Computed values

According to PBEsol+D3, CdHg10Te12Zn (P1, #1) (remark: doubtful: it includes the strain energy of another functional's geometry) has an E_mix (ref. CdHg5Te6 and ZnHg5Te6, both P1) of 0.628 meV/atom.